Simulation summary

## wurtzite AlN with Mg on 8.33% of the cation sites and Si on 8.33% of the cation sites, (0001) film at -1% biaxial strain, one quasi-random Al40Mg4Si4N48 cell
r²SCAN+rVV10 results
remark: not checked against measurements
static dielectric constant perpendicular to c at fixed strain: 7.77
clamped static relative permittivity along the c axis: 9.14

## NiCl2(10-14), reaction NiBr* + Cl* + HBr(g) → NiBr2* + HCl(g) at a top Ni atom (originally bonded to 5 Cl), 1.44 nm² cell
rev-vdW-DF2//r²SCAN+rVV10 results
remark: not checked against measurements
energy change on ligand uptake: -0.15 eV

## surface reaction Si3H8_ads → SiH3SiH2_ads + SiH3_ads on tetragonal WSi2(112), Si termination
RPBE//rev-vdW-DF2 results
remark: the reactant is unbound in this method, so this means little
activation energy from the adsorbed reactant: 0.73 eV

## V_O complex with 2 N replacing 2 neighboring O, near the a-Al2O3/a-InGaZnO4 interface, 0.2 Å from interface 1 on the amorphous InGaZnO4 side
DFT-HSE06 results
remark: one site in one model; a metastable level; the defect moves or rebonds away from this site; includes a wider rearrangement of the stack; this method missed its lab check
trap energy ET − EV for the +3/+2 transition, with respect to the a-InGaZnO4 valence band: 2.46 eV